Computed values

Q: What does DFT-PBEsol give for V2TiMoO8 [Cmm2] (remark: without LO-TO splitting)?
A: The top zone-centre optical mode is 709 cm⁻¹.

Q: What does PBEsol+DMFT give for Pt₂Co₄NiIr₃Al₁₀ [Cm]?
A: The max. long-lived d moment (PM state) is 0.569 Bohr magnetons, the instantaneous d-shell moment (maximum over sites) is 1.402 Bohr magnetons and the mass enhancement factor is 1.612.

Q: What does hybrid DFT (HSE06) give for a neutral Pd-on-Mo antisite (PdMo) in MoPd₄ [I4/m] (30-atom supercell)?
A: The density of states within about 0.4 eV of the Fermi energy is 0.604 states/eV per atom.

Task: estimate the DFT-PBEsol result for Rh replacing Ru (RhRu) in Y₅Ru₂O₁₂ [C2/m] (1 of 4 replaced).
Answer: total spin moment ms of the cell 7 Bohr magnetons and max. atomic spin moment ms 1.434 Bohr magnetons